First-principles data

Au₂AgRhBa₆ (R3) by r²SCAN -> total DOS at the Fermi energy calculated with SOC 0.55 per eV per atom
ZrPTe (Immm) by r²SCAN -> total DOS at the Fermi energy calculated with SOC 0.06 per eV per atom
Au₂Nb₂Ta₃ (P1̄) by r²SCAN -> total DOS at the Fermi energy calculated with SOC 0.76 per eV per atom
Y2SbO2 (I4/mmm) by r²SCAN -> total DOS at the Fermi energy calculated with SOC 0.13 per eV per atom
Bi₆AuPd₃Sb₂ (R3̄) by r2SCAN+rVV10 -> total DOS at the Fermi energy calculated with SOC 0.41 per eV per atom
ZnY₆Te₃Se₂ (C2/m) by r2SCAN+rVV10 -> total DOS at the Fermi energy calculated with SOC 0.35 per eV per atom
PtZrSi (Pnma) by r²SCAN -> total DOS at the Fermi energy calculated with SOC 0.09 per eV per atom, spin-orbit-corrected cohesive energy E_coh 6.35 eV atom⁻¹
Zr4CrBi2 (I4/mcm) by r²SCAN -> total DOS at the Fermi energy calculated with SOC 0.17 per eV per atom
Al₂NiHf₃N (Fd3̄m) by r²SCAN -> total DOS at the Fermi energy calculated with SOC 0.23 per eV per atom, spin-orbit-corrected cohesive energy E_coh 5.98 eV atom⁻¹
Bi₂Sc₂BaO (P4/mmm) by r2SCAN+rVV10 -> total DOS at the Fermi energy calculated with SOC 0.15 per eV per atom
Ga₂Ta₂Y (I4/mmm) by r²SCAN -> total DOS at the Fermi energy calculated with SOC 0.67 per eV per atom
SnPt₆Hf (P4/mmm) by r²SCAN -> total DOS at the Fermi energy calculated with SOC 0.22 per eV per atom
NpPdAgO₆ (C2/c) by r²SCAN -> total DOS at the Fermi energy calculated with SOC 0.30 per eV per atom
ScHf5 (Cm) by r²SCAN -> total DOS at the Fermi energy calculated with SOC 0.64 per eV per atom, spin-orbit-corrected cohesive energy E_coh 5.69 eV atom⁻¹
Pt₁₂TiSc₃ (P4/mmm) by r²SCAN -> total DOS at the Fermi energy calculated with SOC 0.62 per eV per atom, spin-orbit-corrected cohesive energy E_coh 5.95 eV atom⁻¹
Ba2PdCu3Sn4 (P-4m2) by r²SCAN -> total DOS at the Fermi energy calculated with SOC 0.47 per eV per atom
Hf2CrZn (P4/mmm) by r²SCAN -> total DOS at the Fermi energy calculated with SOC 0.73 per eV per atom, spin-orbit-corrected cohesive energy E_coh 4.32 eV atom⁻¹
Al₅RuHf (P4/mmm) by r²SCAN -> total DOS at the Fermi energy calculated with SOC 0.35 per eV per atom, spin-orbit-corrected cohesive energy E_coh 4.82 eV atom⁻¹
La7CoAu2 (C2/c) by r²SCAN -> total DOS at the Fermi energy calculated with SOC 1.00 per eV per atom
PtRh₄V₃ (Pmma) by r²SCAN -> total DOS at the Fermi energy calculated with SOC 0.61 per eV per atom, spin-orbit-corrected cohesive energy E_coh 5.44 eV atom⁻¹
CuPt₉Ta₂ (P4/mmm) by r²SCAN -> total DOS at the Fermi energy calculated with SOC 0.45 per eV per atom, spin-orbit-corrected cohesive energy E_coh 6.01 eV atom⁻¹
MgMnPt4Ga2 (C2/m) by r²SCAN -> total DOS at the Fermi energy calculated with SOC 0.30 per eV per atom
SnLu₂Cl₂ (P3̄m1) by r2SCAN+rVV10 -> total DOS at the Fermi energy calculated with SOC 0.16 per eV per atom
AcVOSe2 (C2/m) by r²SCAN -> total DOS at the Fermi energy calculated with SOC 0.08 per eV per atom
BiAgO₃ (C2/m) by r²SCAN -> total DOS at the Fermi energy calculated with SOC 0.08 per eV per atom
ZrAg₃I₂Cl₆ (C2/m) by r2SCAN+rVV10 -> total DOS at the Fermi energy calculated with SOC 0.62 per eV per atom
Sn₂Ag₂La (P2₁/m) by r²SCAN -> total DOS at the Fermi energy calculated with SOC 0.41 per eV per atom
Sc5Ga2Sn (I4/mcm) by r²SCAN -> total DOS at the Fermi energy calculated with SOC 0.65 per eV per atom
CuPt₆W (P4/mmm) by r²SCAN -> total DOS at the Fermi energy calculated with SOC 0.54 per eV per atom, spin-orbit-corrected cohesive energy E_coh 5.55 eV atom⁻¹
Ni₉TaSi₂ (P4/mmm) by r²SCAN -> total DOS at the Fermi energy calculated with SOC 0.30 per eV per atom, spin-orbit-corrected cohesive energy E_coh 5.22 eV atom⁻¹
CaLa2Sn9 (P4/mmm) by r²SCAN -> total DOS at the Fermi energy calculated with SOC 0.58 per eV per atom
BiGaLa₂ (Cmcm) by r2SCAN+rVV10 -> total DOS at the Fermi energy calculated with SOC 0.44 per eV per atom